Calculations on Sr3RhAu2 in Pnma with r2SCAN yield a formation energy of -0.61 eV per atom.
Calculations on Ag₂NiMg₈ in C2/m with r2SCAN yield a formation energy of -0.08 eV per atom.
With r2SCAN, we obtain for Fe₇Ge₄ in Cmcm a formation energy of 0.03 eV per atom.
With r2SCAN, we obtain for Mn₅WV₄ in P4/mmm a formation energy of -0.12 eV per atom.